First-principles data

Compound	Symmetry	Case	Functional	Result
CdI2-type iron(II) iodide	-	biaxial ε∥ = -1.5%, (0001) plane	DFT (LDA)	magnetic moment 0.0 μ_B/atom
GaInScN3	Imm2	biaxial ε∥ = -2.4%, (001) plane	DFT-PBEsol	frequency of the lowest Γ-point optical mode (negative values denote imaginary frequencies) 105.5 1/cm; orientationally averaged electronic relative permittivity εr,∞ 6.968; n_avg (long-wavelength limit, mean over directions) 2.640
beta-gallium(II) sulfide	-	biaxial ε∥ = -1.5%, (0001) plane	r²SCAN+D3(BJ)	strain energy 4.733 meV atom⁻¹; average in-plane stress (tensile positive) -2.406 GPa
CuCo	P-3m1	-	DFT-PBE	ΔHf 0.1 eV atom⁻¹